First-principles data

Q: What does RPBE give for an individual copper atom adsorbed on the (110) surface of tantalum under an equibiaxial compressive strain of 1.5% (remark: not checked against measurements)?
A: The surface migration energy by the hopping mechanism, easiest direction is 0.275 eV.

Q: What does RPBE give for a single Co adatom on Ta(1 ML, pseudomorphic)/Mo(110) (remark: not checked against measurements; functionals disagree on its spin; the added element's arrangement is assumed)?
A: The surface migration energy by the hopping mechanism, easiest direction is 0.509 eV.

Task: estimate the RPBE result for a lone Co ad-atom on Cu(110) (remark: the same calculation in r2SCAN+rVV10 missed its lab check on barriers).
Answer: surface migration energy by the hopping mechanism, easiest direction 0.300 eV, E_a for hopping along the second-fastest diffusion direction 1.298 eV and exchange-mechanism migration barrier of the adatom at the surface 0.255 eV

Task: estimate the PBEsol result for a single Cu atom adsorbed on the Ru(0001) surface at 1/4 ML C coverage (remark: not checked against measurements; the added element's arrangement is assumed).
Answer: surface migration energy by the hopping mechanism, easiest direction 0.307 eV

Task: estimate the PBEsol result for a single F adatom on clean Si(100)-p(2×2) with buckled dimers (remark: the same calculation in r2SCAN+rVV10 missed its lab check on barriers).
Answer: surface migration energy by the hopping mechanism, easiest direction 1.380 eV

Task: estimate the HSE06//r2SCAN+rVV10 result for a single Al adatom on monolayer MoS2 under 1.5% of biaxial tension (remark: the same calculation in r2SCAN+rVV10 missed its lab check on barriers; the program warned about an electronic state; may depend on the cell and k-mesh).
Answer: surface migration energy by the hopping mechanism, easiest direction 0.250 eV

Q: What does RPBE give for a single Cu atom adsorbed on W(110) with 1/4 of the top-layer W atoms replaced by Cu (remark: not checked against measurements; the added element's arrangement is assumed)?
A: The surface migration energy by the hopping mechanism, easiest direction is 0.381 eV and the exchange-mechanism migration barrier of the adatom at the surface is 0.655 eV.

Q: What does RPBE give for an individual Ir ad-atom on Ir(111) whose topmost layer has one in four atoms replaced by Zn (remark: not checked against measurements; the added element's arrangement is assumed)?
A: The surface migration energy by the hopping mechanism, easiest direction is 0.770 eV and the exchange-mechanism migration barrier of the adatom at the surface is 1.147 eV.

Q: What does r2SCAN+rVV10 give for a single F_ad on clean NiSi(010) (standard Pnma setting, b shorter than a and c) (remark: this method missed its lab check on barriers; the search for paths was incomplete; probably depends on the cell's size; the thin slab distorts; the surface is metastable, as it has a lower form)?
A: The surface migration energy by the hopping mechanism, easiest direction is 1.034 eV and the E_a for hopping along the second-fastest diffusion direction is 2.167 eV.

Q: What does rev-vdW-DF2 give for a single C adatom on bare MgO(100) (remark: the same calculation in r2SCAN+rVV10 missed its lab check on barriers; assumes that the spin changes freely along the path)?
A: The surface migration energy by the hopping mechanism, easiest direction is 1.152 eV.

Task: estimate the r2SCAN+rVV10 result for a single W adatom on Ag(111) (remark: this method missed its lab check on barriers).
Answer: surface migration energy by the hopping mechanism, easiest direction 0.037 eV

Task: estimate the RPBE result for a lone W ad-atom on Al(111) (remark: the same calculation in r2SCAN+rVV10 missed its lab check on barriers; functionals disagree on its spin).
Answer: surface migration energy by the hopping mechanism, easiest direction 0.201 eV and exchange-mechanism migration barrier of the adatom at the surface 0.075 eV

Q: What does r2SCAN+rVV10 give for the tin adatom on graphene (remark: this method missed its lab check on barriers)?
A: The surface migration energy by the hopping mechanism, easiest direction is 0.014 eV.

Task: estimate the RPBE result for a single Ru adatom on Co(0001) with Zn in a quarter of its top layer (remark: not checked against measurements; the added element's arrangement is assumed).
Answer: surface migration energy by the hopping mechanism, easiest direction 0.850 eV and exchange-mechanism migration barrier of the adatom at the surface 1.354 eV